First-principles data

WC-type NbN [P-6m2] by PBE → formation energy from the elements -1.17 eV atom⁻¹ [lab value: NbN (phase not stated): formation enthalpy = -56.2 kcal/mol (298 K)]
CoNi2Al3 [P-3m1] by PBEsol → formation energy from the elements -0.63 eV atom⁻¹
Ba2TiVS6 [P-3m1] by PBE → formation energy from the elements -1.53 eV atom⁻¹
B2 RuAl by PET-OMAD-S (machine-learned potential) → formation energy from the elements -0.63 eV atom⁻¹ [lab value: formation enthalpy = -120 kJ/mol]
Li2Ag2Sn2SbAs3 [Fmm2] by PBE → formation energy from the elements -0.19 eV atom⁻¹
WSSe [R3m], 2D sheet, 1-layer by PBEsol (remark: doubtful: it includes the strain energy of another functional's geometry) → formation energy from the elements -0.71 eV atom⁻¹
rhombohedral LaGaO3 by LDA (remark: doubtful: it includes the strain energy of another functional's geometry) → formation energy from the elements -3.03 eV atom⁻¹
ScCuS2 [P3m1] by LAK (remark: doubtful: it includes the strain energy of another functional's geometry) → formation energy from the elements -1.50 eV atom⁻¹
TiB [Pnma] by SevenNet-l3i5 (machine-learned potential) → formation energy from the elements -0.87 eV atom⁻¹ [lab value: formation enthalpy = -160.25 kJ/mol (298 K)]
VCrBr5Cl, 2D sheet by PBE (remark: doubtful: it includes the strain energy of another functional's geometry) → formation energy from the elements -1.00 eV atom⁻¹
ordered Al0.5Ga0.5H3 [Imma] by PET-OMat-S (machine-learned potential) → formation energy from the elements 0.10 eV atom⁻¹
Ti4Ni4PtGeSi2 [Pm] by PBE → formation energy from the elements -0.70 eV atom⁻¹
Na4SSe [P4/mmm] by PBE+D3(BJ) (remark: doubtful: it includes the strain energy of another functional's geometry) → formation energy from the elements -1.14 eV atom⁻¹
Pt2GeSi [Pmma] by WC (remark: doubtful: it includes the strain energy of another functional's geometry) → formation energy from the elements -0.47 eV atom⁻¹
Ni4TiSiO8 [F-43m] by r²SCAN+rVV10 → formation energy from the elements -2.07 eV atom⁻¹
ordered Si0.5Ge0.125Sn0.375 [P2] by PBE (remark: doubtful: it includes the strain energy of another functional's geometry) → formation energy from the elements 0.14 eV atom⁻¹
La2YAl3O9 [P-3m1] by PBE → formation energy from the elements -3.27 eV atom⁻¹
Sn2ZrTiO6 [I4mm] by MACE-MPA-0 (machine-learned potential) (remark: doubtful: it relaxed to a cell whose proportions differ from the given one's by over 8%) → formation energy from the elements -2.49 eV atom⁻¹
SrInAl2Sb [P3m1] by PET-OMAD-S (machine-learned potential) → formation energy from the elements -0.20 eV atom⁻¹
AgFeAs [P4/nmm] by LDA → formation energy from the elements -0.10 eV atom⁻¹
NbCo2Al [P4/mmm] by PBEsol → formation energy from the elements -0.38 eV atom⁻¹
Mg3AsP [Cmme] by rSCAN → formation energy from the elements -0.63 eV atom⁻¹
ordered In0.5Ga0.5Se [P-3m1] by PBE+D3(BJ) → formation energy from the elements -0.50 eV atom⁻¹
RbPb2AsBr2 [P-6m2] by MACE-MPA-0 (machine-learned potential) → formation energy from the elements -0.89 eV atom⁻¹